{"compound": "Sn2Au3Sb2", "space_group": "Cm", "method": "PBEsol", "formation enthalpy [eV per atom]": -0.06}
{"compound": "ZrGeO4", "space_group": "P4/mmm", "method": "PBE", "formation enthalpy [eV per atom]": -2.04}
{"compound": "CrVO4", "space_group": "Cmmm", "system": "started as P2/m", "method": "PBE", "formation enthalpy [eV per atom]": -2.15}
{"compound": "Cs5AuSb2", "space_group": "R-3m", "method": "MACE-MPA-0 (machine-learned potential)", "formation enthalpy [eV per atom]": -0.45}
{"compound": "BiVSe4", "space_group": "P-6m2", "method": "PBE", "remark": "doubtful: it includes the strain energy of another functional's geometry", "formation enthalpy [eV per atom]": -0.22}
{"compound": "ZrCe2O6", "space_group": "P-3m1", "method": "optB88-vdW", "remark": "doubtful: it includes the strain energy of another functional's geometry", "formation enthalpy [eV per atom]": -3.73}
{"compound": "Ag3Ca3PAs2", "space_group": "P-6", "method": "r2SCAN+D3(BJ)", "formation enthalpy [eV per atom]": -0.92}
{"compound": "LiBe2BO3F2", "space_group": "R32", "method": "r2SCAN+D3(BJ)", "formation enthalpy [eV per atom]": -2.88}
{"compound": "PtTe", "space_group": "P63mc", "method": "PBEsol", "formation enthalpy [eV per atom]": -0.03}
{"compound": "NbZrCaBaO6", "space_group": "F-43m", "method": "PBE", "remark": "doubtful: it includes the strain energy of another functional's geometry", "formation enthalpy [eV per atom]": -2.95}
{"compound": "VWHf2O8", "space_group": "Cmmm", "method": "PBEsol", "remark": "doubtful: it includes the strain energy of another functional's geometry", "formation enthalpy [eV per atom]": -2.90}
{"compound": "ordered CdSe0.25Te0.75", "space_group": "P-4m2", "method": "PBEsol", "formation enthalpy [eV per atom]": -0.41}
{"compound": "CdSc3C", "space_group": "Pm-3m", "method": "PBE", "formation enthalpy [eV per atom]": -0.49}
{"compound": "B2 RuTa", "space_group": "Pm-3m", "method": "SevenNet-l3i5 (machine-learned potential)", "formation enthalpy [eV per atom]": -0.31}
{"compound": "ordered FeSn0.25Si0.75", "space_group": "R3", "method": "PBE", "formation enthalpy [eV per atom]": -0.22}
{"compound": "Ga2B2PSb3", "space_group": "R3m", "method": "PBE", "formation enthalpy [eV per atom]": 0.15}
{"compound": "MoTiN2", "space_group": "P-6m2", "method": "r²SCAN", "formation enthalpy [eV per atom]": -1.10}
{"compound": "Fe2SiSn2", "space_group": "Cmce", "method": "PBE", "formation enthalpy [eV per atom]": 0.09}
{"compound": "TiTaC", "space_group": "P3m1", "method": "PET-OMat-S (machine-learned potential)", "formation enthalpy [eV per atom]": -0.63}
{"compound": "AlB2As3", "space_group": "Amm2", "method": "PET-OMat-S (machine-learned potential)", "remark": "doubtful: it includes the strain energy of another functional's geometry", "formation enthalpy [eV per atom]": 0.57}
{"compound": "AlCrTiC", "space_group": "P3m1", "system": "P3m1-type order, 33% pairs of dissimilar atoms", "method": "MACE-MPA-0 (machine-learned potential)", "formation enthalpy [eV per atom]": -0.47}
{"compound": "HgGeN2", "space_group": "P-6m2", "method": "LAK", "remark": "doubtful: it includes the strain energy of another functional's geometry", "formation enthalpy [eV per atom]": 1.45}
{"compound": "HfWSSe3", "space_group": "P3m1", "method": "r²SCAN", "remark": "doubtful: it includes the strain energy of another functional's geometry", "formation enthalpy [eV per atom]": -0.92}
{"compound": "Co2CaO4", "space_group": "Cmcm", "method": "LDA", "formation enthalpy [eV per atom]": -1.86}
{"compound": "Pb9Mn4Dy7Er4", "space_group": "Cmmm", "method": "PBE", "formation enthalpy [eV per atom]": -0.24}
{"compound": "Cu3PtAs2", "space_group": "P-4m2", "method": "LDA", "formation enthalpy [eV per atom]": -0.02}
{"compound": "Ag2Nb4O11", "space_group": "C2/m", "method": "SevenNet-0+D3(BJ) (machine-learned potential)", "formation enthalpy [eV per atom]": -2.08}
{"compound": "Zn6S4SeTe", "space_group": "P3m1", "method": "AM05", "formation enthalpy [eV per atom]": -0.64}
{"compound": "SnCdSeTe", "space_group": "Pmm2", "method": "LDA", "formation enthalpy [eV per atom]": -0.32}
{"compound": "InBN2", "space_group": "C2/m", "method": "vdW-DF-cx", "remark": "doubtful: it includes the strain energy of another functional's geometry", "formation enthalpy [eV per atom]": -0.22}
{"compound": "Ni3CaSi7", "space_group": "R-3c", "method": "PBE", "formation enthalpy [eV per atom]": -0.34}
{"compound": "LiIn2Ge", "space_group": "F-43m", "method": "PBEsol", "formation enthalpy [eV per atom]": -0.03}